Calculated properties

Task: estimate the LAK result for Hg4ZnSe5 in R3m ((0001)-plane biaxial strain: +1%).
Answer: average volume per atom 30.2 Å^3/atom